Computed values

Ca5AuSi2 (Fmmm, #69), point defect Hf_Ca (site 2 of 3), 1 of 20 replaced by SevenNet-l3i5 (machine-learned potential) → substitution energy 0.57 eV
hexagonal ZrO (P-62m, #189), point defect Mg_Zr (6-fold site), 1 of 18 replaced by DFT (r2SCAN) → N(E) within ~0.4 eV of EF 0.184 states/eV per atom
SnPSe3 (P2_1/c, #14), point defect Te_Se (site 2 of 3), 1 of 24 replaced by DFT-PBEsol → substitution energy 0.39 eV
YFePdSi2 (I-4m2, #119), (1 0 0)-oriented surface, film 5.9 angstroms in thickness by HISS (remark: doubtful) → N(E) within ~0.2 eV of EF 0.312 states/eV per atom
CaYPt4Sn2 (P-6m2) by r2SCAN+SOC → N(E) within ~0.2 eV of EF 0.489 states/eV per atom
BNbO4 (F-43m, #216), (1 1 0)-oriented surface, film 5.4 angstroms in thickness by vdW-DF2 → VBM depth below vacuum 5.94 eV
CsLuTe2 (R-3m) by r2SCAN+SOC (remark: doubtful: it includes the strain energy of another functional's geometry) → formation enthalpy -1.57 eV atom⁻¹
BaY2NiO5 (Immm), (100) surface, 7.5 Å film by HISS (remark: not the ground state) → total magnetic moment per atom 0.22 μB per atom
Ba2Rh (P4_2/mnm, #136), neutral point defect Ba_i, 24-atom host supercell by DFT (r2SCAN) → maximum host-atom displacement 0.682 angstrom
VMo11 (Immm, #71), (0 0 1)-oriented surface, film 6.6 angstroms in thickness by DFT (r2SCAN) → average nearest-neighbor distance 2.638 angstrom, film thickness t from the outermost nuclear positions 4.290 angstrom, minimum distance between any two atoms 2.631 angstrom
Bi3TeSe3 (P21/m), (010) surface, 8.1 Å film by hybrid DFT (HSE06) → theoretical VBM–CBM gap 0.90 eV
Cs2HgClBr3 (Immm, #71), (1 0 0)-oriented surface, film 13.6 angstroms in thickness by DFT (LDA) → VBM depth below vacuum 5.51 eV